Calculated properties

With optB88-vdW//rev-vdW-DF2, we obtain for CH₂CHCH₂O* + O* → CH₂CHCHO* + OH* on Rh(111) (remark: not checked against measurements) a surface reaction energy ΔE, each adsorbate in its own cell of -0.34 eV.
Calculations on the reaction Cl* + H* → HCl(g) (recombinative desorption) at an atom of a step's edge and a top atom bonded to it (Si-Cl and C-H) on bilayer-stepped 4H-SiC(0001̄), otherwise H-saturated (cell cross-section 2.62 nm² parallel to the surface) with HSE06-D3(BJ)//r2SCAN+rVV10 (remark: not checked against measurements) yield a ΔE to the non-interacting products (reaction energy) of 4.04 eV, a reaction energy to the adsorbed products, before desorption of 3.64 eV and a desorption energy of the gaseous product of 0.40 eV.
With rev-vdW-DF2//r2SCAN+rVV10, we obtain for the reaction O-SiMe3* + SiH2Cl2 → O-SiH2Cl* + SiMe3Cl (inhibitor's displacement; following O-H* + SiMe3(NMe2) → O-SiMe3* + HNMe2; the grafted Si is bonded to one O of the surface) on α-cristobalite SiO₂(101) with 4.9 single Si-OH groups per nm² (cell cross-section 1.63 nm² parallel to the surface) (remark: not checked against measurements; other bonds change too) an overall reaction energy, from separated reactants to separated products of 0.04 eV, an E(adsorbed products) − E(separated reactants), before desorption of -0.29 eV and a desorption energy of the gaseous product of 0.33 eV.
Calculations on the surface reaction chain-C6(ads) → CCCC(ads) + C2(ads) on Ru(0001) (chain-C6: a chain of bare carbon atoms) with rev-vdW-DF2 (remark: not checked against measurements) yield a surface reaction energy ΔE, each adsorbate in its own cell of 0.01 eV.
With rev-vdW-DF2, we obtain for the reaction B2* → 2 B* on Ni-terminated δ-Ni2Si(100) (axes b < a < c) (remark: not checked against measurements) a surface reaction energy ΔE, each adsorbate in its own cell of 0.21 eV.
Calculations on the fragmentation of surface-bound Al(CH₃CH(CH₂)CH₃)3Cl into Al(CH₃CH(CH₂)CH₃)2Cl and CH₃CH(CH₂)CH₃ adsorbates on the aluminum-terminated (110) face of Al₃Ti with RPBE//rev-vdW-DF2 (remark: this method puts whole depositions too far uphill) yield a surface reaction energy ΔE, each adsorbate in its own cell of -0.23 eV.
Calculations on the elementary step BH₂N(C(CH₃)(NCH₃))(CH₃)* → BHN(C(CH₃)(NCH₃))(CH₃)* + H* on the (111) surface of copper with r2SCAN+rVV10//rev-vdW-DF2 (remark: not checked against measurements) yield a surface reaction energy ΔE, each adsorbate in its own cell of 0.39 eV.
With r2SCAN+rVV10, we obtain for the reaction Ge-O + H2 → Ge-H + H-O of one molecule with one Ge-O bond in a-GeO₂ (single typical site: bond length 1.75 Å, Ge under attack with 4 O neighbors, departing O with 2 Ge neighbors and a bond angle of 132°) (remark: this method missed its lab check on reaction energies; a learned potential made the glass; reducing the cations instead may be far more favourable) an energy of reaction from the separated gas molecule and glass, negative when energetically favored of 0.42 eV.
With rev-vdW-DF2, we obtain for the surface reaction CHNCH₂CH₂N_ads → NCH₂CH₂N_ads + CH_ads at the Al/Ni-terminated (110) surface of NiAl (remark: not checked against measurements) a surface reaction energy ΔE, each adsorbate in its own cell of -0.17 eV.
Calculations on the reaction O-H* + Ru(EtCp)(dmpd) → O-Ru(dmpd)* + EtCpH (Ru(EtCp)(dmpd) = (2,4-dimethylpentadienyl)(ethylcyclopentadienyl)ruthenium) on a-TiO₂ (4.1 OH/nm²) (cell footprint 1.46 nm²) with rev-vdW-DF2//r2SCAN+rVV10 (remark: not checked against measurements; one patch of a glass that a learned potential made) yield a reaction energy with the products still adsorbed, referenced to the separated reactants of -0.49 eV, an energy of the separated products relative to the separated reactants of 1.09 eV and a desorption energy of the gaseous by-product of 1.59 eV.
Calculations on the reaction chain-C6* → 2 CCC* on Si-terminated MnP-type RhSi(011) (axes b < a < c) (chain-C6: a chain of bare carbon atoms) with optB88-vdW//rev-vdW-DF2 (remark: not checked against measurements) yield a surface reaction energy ΔE, each adsorbate in its own cell of 0.98 eV.
Calculations on the reaction Ti(CH3NCH2)* → Ti* + CH3NCH2* on Al-terminated γ-TiAl(110) with rev-vdW-DF2 (remark: this method puts whole depositions too far uphill) yield a surface reaction energy ΔE, each adsorbate in its own cell of 1.03 eV.
With RPBE//rev-vdW-DF2, we obtain for the elementary step CH₂NCCH* → CH₂NCC* + H* at the Ni/Si-terminated (111) surface of NiSi (remark: not checked against measurements) a surface reaction energy ΔE, each adsorbate in its own cell of 0.60 eV.
Calculations on the reaction [C4H9S]* + Ru(dmbd)(CO)3 → [C4H9S]Ru(dmbd)(CO)2* + CO (Ru(dmbd)(CO)3 = tricarbonyl(2,3-dimethylbutadiene)ruthenium) at a full inhibitor layer of butanethiol (bound by BuSH → C4H9S* + ½ H2; 5.6 per nm²), less one molecule per cell, on bare TiN(100) (1.78 nm² cell) with rev-vdW-DF2//r2SCAN+rVV10 (remark: not checked against measurements; a spectator ligand has slipped on or left its metal; the reference layer relaxed to a lower form; the separated products may be too high) yield an energy of the separated products relative to the separated reactants of 2.35 eV.
With optB88-vdW//rev-vdW-DF2, we obtain for the reaction SiClOCH3* → SiOCH3* + Cl* on Si-terminated NbSi2(10-12) (remark: not checked against measurements) a surface reaction energy ΔE, each adsorbate in its own cell of -0.48 eV.
With rev-vdW-DF2//r2SCAN+rVV10, we obtain for the reaction Si(nPr)(OMe)3 → SiC5H13O2* + CH2O* + H* (in which further bonds part too; Si(nPr)(OMe)3 = trimethoxy(propyl)silane) on clean Mo(110) surface (cell footprint 1.12 nm²) (remark: not checked against measurements; other bonds change too) a ΔE_rxn (separated reactants → adsorbed products, surface annealed) of -3.03 eV.
With rev-vdW-DF2, we obtain for dissociation of adsorbed SiCl₂F₂ into SiClF₂* and Cl* on Si-terminated NiSi₂(111) (remark: not checked against measurements) a surface reaction energy ΔE, each adsorbate in its own cell of -0.86 eV.
With r2SCAN+rVV10, we obtain for the reaction Hf(NMe2)4 → Hf(NMe2)3* + NMe2* (Hf(NMe2)4 = tetrakis(dimethylamido)hafnium) at a full inhibitor layer of aniline (bound by aniline → aniline*; 1.8 per nm²) on clean Pt(111) surface (cell footprint 1.67 nm²) (remark: not checked against measurements; other bonds change too; the inhibitors move aside, over an unknown barrier) a reaction energy with the products still adsorbed, referenced to the separated reactants of -0.65 eV.
With rev-vdW-DF2//r2SCAN+rVV10, we obtain for the reaction [C4H9O3P]H* + Hf(NMe2)4 → [C4H9O3P]Hf(NMe2)3* + HNMe2 (Hf(NMe2)4 = tetrakis(dimethylamido)hafnium) at a full inhibitor layer of butylphosphonic acid (bound by BuPO3H2 + OH* → PC4H10O3* + H2O; 4.7 per nm²) on a-Ta₂O₅ (4.7 OH/nm²) (cell footprint 1.27 nm²) (remark: not checked against measurements; one patch of a glass that a learned potential made; the slab has a lower form) a reaction energy with the products still adsorbed, referenced to the separated reactants of 0.68 eV.
With HSE06-D3(BJ)//r2SCAN+rVV10, we obtain for the reaction Hhfac → hfac* + H* (by O-H scission; Hhfac = hexafluoroacetylacetone (enol)) on a-HfO₂ (6.7 OH/nm²) (cell footprint 1.19 nm²) (remark: not checked against measurements; one patch of a glass that a learned potential made) a reaction energy with the products still adsorbed, referenced to the separated reactants of -1.71 eV.
Calculations on the elementary step IrO(acac)* → O* + Ir(acac)* over Ir(211) (acac: acetylacetonate) with optB88-vdW//rev-vdW-DF2 (remark: this method puts whole depositions too far uphill) yield a surface reaction energy ΔE, each adsorbate in its own cell of -0.40 eV.
Calculations on the reaction P=O + NH3 → P(NH2)-OH of one molecule with one P=O bond in BPSG with an atomic ratio B:P:Si = 3:2:14 (modeled as Si₂₈B₆P₄O₇₅) (avg. over 3 typical bond sites) with PBE0-D3(BJ) on r2SCAN+rVV10 geometries (remark: the same calculation in r2SCAN+rVV10 missed its lab check on reaction energies; the glass is a bond-switching model) yield an energy of reaction from the separated gas molecule and glass, negative when energetically favored of 0.64 eV.
With RPBE//rev-vdW-DF2, we obtain for the splitting of surface-bound TiI3 into surface-bound TiI2 and one iodine adatom on the silicon/titanium-terminated (131) face of C54 TiSi2 (a-axis shortest, c-axis longest) (remark: this method puts whole depositions too far uphill) a surface reaction energy ΔE, each adsorbate in its own cell of -0.48 eV.
Calculations on the reaction Si-O + HF → Si-F + H-O of one molecule with one Si-O bond in organosilicate glass (SiCOH) with one methyl group to three Si (modelled as Si30C10O55H30) (at one 1.61 Å bond picked as typical, with the attacked Si bonded to 4 O, and the leaving O to 2 Si at an angle of 132° to the bond) with rev-vdW-DF2 on r2SCAN+rVV10 geometries (remark: the same calculation in r2SCAN+rVV10 missed its lab check on reaction energies; the glass is a bond-switching model) yield an energy of reaction from the separated gas molecule and glass, negative when energetically favored of 0.21 eV.
Calculations on the reaction OH* + Hhfac → hfac* + H2O (Hhfac = hexafluoroacetylacetone (enol)) on a-Al₂O₃ (7.2 OH/nm²) (cell footprint 1.11 nm²) with rev-vdW-DF2//r2SCAN+rVV10 (remark: not checked against measurements; one patch of a glass that a learned potential made; the slab has a lower form) yield a reaction energy with the products still adsorbed, referenced to the separated reactants of -1.14 eV, an energy of the separated products relative to the separated reactants of 0.16 eV and a desorption energy of the gaseous by-product of 1.30 eV.
With r2SCAN+rVV10//rev-vdW-DF2, we obtain for the reaction SiCl2N(CH3)2* → SiClN(CH3)2* + Cl* on Si-terminated hexagonal MoSi2(10-11) (remark: not checked against measurements) a surface reaction energy ΔE, each adsorbate in its own cell of -0.71 eV.
With optB88-vdW//rev-vdW-DF2, we obtain for CH₃C(CH₃)OH* → CH₃C(CH₃)O* + H* on Ni(111) (remark: not checked against measurements) a surface reaction energy ΔE, each adsorbate in its own cell of -0.51 eV.
With RPBE//r2SCAN+rVV10, we obtain for the reaction Br* + H* → HBr(g) (recombinative desorption) at two neighbouring top atoms (Ge-Br and Ge-H) on otherwise H-saturated Ge(111) (cell cross-section 1.25 nm² parallel to the surface) (remark: not checked against measurements) a ΔE to the non-interacting products (reaction energy) of 1.80 eV.
Calculations on the reaction Ru(tmm)(CO)3 → RuC7H6O3(NH2)* (in which the surface's Si-N bond parts, with what it took from the surface in brackets; Ru(tmm)(CO)3 = tricarbonyl(trimethylenemethane)ruthenium) on amorphous Si3N4 with 4.3 NH2 and 4.3 NH per nm² (1.16 nm² cell) with optB88-vdW//r2SCAN+rVV10 (remark: not checked against measurements; its edge-sharing tetrahedra may be unusually reactive; one patch of a glass that a learned potential made; the slab has a lower form) yield a reaction energy with the products still adsorbed, referenced to the separated reactants of -0.61 eV.
With RPBE//rev-vdW-DF2, we obtain for the splitting of surface-bound SiBr into adsorbed bromine and silicon atoms on W(110) (remark: not checked against measurements) a surface reaction energy ΔE, each adsorbate in its own cell of -0.51 eV.
With rev-vdW-DF2, we obtain for CHNC* → CH* + CN* over the Si-terminated (011) facet of IrSi (b < a < c) (remark: not checked against measurements) a surface reaction energy ΔE, each adsorbate in its own cell of 0.43 eV.
With r2SCAN+rVV10, we obtain for the reaction GeH4 → GeH3* + H* on bare Si(100) slab with buckled Si–Si dimers in p(2×2) periodicity (cell footprint 1.18 nm²) (remark: not checked against measurements) a reaction energy with the products still adsorbed, referenced to the separated reactants of -2.37 eV.